Calculated properties

Within r2SCAN+rVV10, harmonic, trigonal Na2Sn4O9 [P-3c1] (element: Na) is found to have a single-axis r.m.s. atomic displacement √⟨u²⟩ of Na at T = 298 K (r2SCAN meta-GGA) of 0.088 Å.